Simulation summary

[PET-MAD-S 1.6 (machine-learned potential)] AgAuMgBa [R3m]: elastic constant C44 = 15.97 GPa, Poisson's ratio (Hill average) = 0.302, longitudinal speed of sound in a polycrystal = 3.080 km/s, transverse speed of sound in a polycrystal = 1.641 km/s, elastic Debye temperature = 180.6 K
[HSE] AgPd2Ca3 [P4/mmm]: density of states within about 0.2 eV of the Fermi level = 0.311 states/eV per atom
[WC] Sr2MgZn [R3m], (11-20) surface, 9.5 Å film: density of states within about 0.2 eV of the Fermi level = 0.841 states/eV per atom
[PET-OMat-S (machine-learned potential)] AgV3S6 [R-3]: bulk modulus = 45 GPa
[r2SCAN+rVV10] Sn4Ge4SSe7 [Pm], point defect Vac(Sn)^0 (site 2 of 3), 32 atoms/cell: calculated widest gap near the Fermi level = 0.278 eV, calculated gap between filled and empty levels = 0.278 eV
[BEEF-vdW] Zn7Ir3 [C2/m], (100) facet, 20.0 Å thick film: density of states within about 0.2 eV of the Fermi level = 0.332 states/eV per atom
[GGA-PBEsol] SnPbSSe [Cm], (010) facet, 4.2 Å thick film: surface energy = 0.28 J/m2
[r²SCAN] Al4Cu2Ir [Cmmm], point defect Vac(Cu)^0, pure-element reservoirs, 28-atom supercell: defect formation energy = 0.90 eV
[GGA-PBEsol] MoZrTi2C4 [R3m], (11-20) facet, 4.7 Å thick film: surface energy = 3.48 J/m2
[r2SCAN+rVV10] NbWMo2 [Immm]: calculated band gap = 0.00 eV
[r²SCAN] Ca5Ir3O12 [P-62m], Hf substituting for Ir, 1 in 6: lattice constant a = 9.440 Å, lattice constant c = 3.212 Å, mean distance from the doped site to its 6 nearest neighbours = 2.085 Å, change in volume per atom = 0.976 %
[r²SCAN] Ga2InAg [P4/mmm]: density of states within about 0.4 eV of the Fermi level = 0.349 states/eV per atom
[r²SCAN] MoZr2Hf2C5 [R3m], point defect Vac(C)^0 (site 4 of 5), 30 atoms/cell: mean outward shift of the defect site's first shell of neighbours = 0.188 Å, largest shift of a host atom = 0.295 Å
[rev-vdW-DF2] Au [R-3m], (0001) facet, 4.8 Å thick film (remark: doubtful): work function = 5.88 eV; vs measured: Au (Fm-3m): work function 5.3 eV (approximate)
[MACE-MPA-0 (machine-learned potential)] Al2InNP2 [I-4m2], point defect Vac(N)^0, pure-element reservoirs, 30-atom supercell: defect formation energy = 2.91 eV
[MS0] V8Ti5 [R-3m], point defect O(i)^0, 52 atoms/cell: density of states within about 0.4 eV of the Fermi level = 1.397 states/eV per atom
[PET-MAD-S 1.6 (machine-learned potential)] Hg4Mg4RbCsAs6 [Fmmm]: bulk modulus = 29 GPa
[DFT-LDA] TlRb2Br3 [Immm] (remark: doubtful: it includes the strain energy of another functional's geometry): energy of formation = -1.61 eV/atom
[GGA-PBEsol] Al4Ga2InN7 [R3m], point defect Li(i)^0, 42 atoms/cell: calculated widest gap near the Fermi level = 1.074 eV, calculated gap between filled and empty levels = 0.000 eV
[GGA-PBEsol] Al4CuAg2Ir [P3m1], (11-20) facet, 4.2 Å thick film: work function = 4.53 eV
[DFT-LDA] Mo2WTa [Immm]: density of states within about 0.2 eV of the Fermi level = 0.431 states/eV per atom, mean Fermi velocity = 7.596 10⁵ m/s
[N12-SX] Cd2OTe [I-42d], (110) surface, 6.1 Å film (remark: doubtful: this k-mesh is coarse for a metal): electron affinity = 3.81 eV
[HSE] Nb4BSi [P4/mcc]: calculated band gap = 0.00 eV
[r2SCAN+rVV10] ZnCa [Pm-3m], (110) facet, 10.2 Å thick film: work function = 3.17 eV